With r²SCAN+rVV10, we obtain for a surface Ru atom (bonded to 2 H and 9 Ru, and to Si of the adsorbate; 0.1 Å above the adsorbate-free surface's top heavy atom; one of 2 alike) beside intact adsorbed SiCl2 on ruthenium (0001) bearing a complete H adlayer in the fcc positions (surface coverage 0.99 nm⁻²) (remark: a bond of the surface opens) a Ru-H bond distance of 1.79 angstrom, a shortest Ru-Ru bond distance of 2.67 angstrom, a length of the longest ruthenium–ruthenium bond of 2.75 angstrom and a bond length between surface Ru and adsorbate Si of 2.32 angstrom.